Within r²SCAN+rVV10, gallium germanium telluride [R-3m] is found to have an electron mass (in the ab plane) of 0.22 m_e and an electron mass (along c) of 0.24 m_e.
sodium aluminum tungstate [C2/c] was studied in DFT-r2SCAN, where its electron mass (along a) equals 2.2 m_e and its electron mass (along b) equals 2.5 m_e.
NaLiCoBr<sub>4</sub> (sodium lithium cobalt bromide) [I-4] was studied in r²SCAN+U+rVV10, where its electron mass (in the ab plane) equals 14 m_e and its electron mass (along c) equals 40 m_e.
Within DFT-r2SCAN, tetragonal SrHfO3 [I4/mcm] is found to have an electron mass (in the ab plane) of 0.79 m_e and an electron mass (along c) of 0.47 m_e.
Rb<sub>3</sub>Ag<sub>2</sub>Cl<sub>5</sub> (rubidium silver chloride) [Immm] was studied in r²SCAN+rVV10, where its electron mass (along b) equals 0.45 m_e, its electron mass (along a) equals 0.46 m_e and its electron mass (along c) equals 0.60 m_e.
Within DFT-r2SCAN, K<sub>3</sub>LiO<sub>6</sub>Se<sub>2</sub> [P-3m1] is found to have an electron mass (in the ab plane) of 1.4 m_e and an electron mass (along c) of 1.3 m_e.
Within r²SCAN+U+rVV10, Na<sub>3</sub>Tl<sub>3</sub>VBr<sub>8</sub> (sodium thallium vanadium bromide) [R-3m] is found to have an electron mass (in the ab plane) of 0.65 m_e and an electron mass (along c) of 0.53 m_e.
barium aluminate [Pnma] was studied in DFT-r2SCAN, where its electron mass (along b) equals 0.21 m_e, its electron mass (along a) equals 1.9 m_e and its electron mass (along c) equals 37 m_e.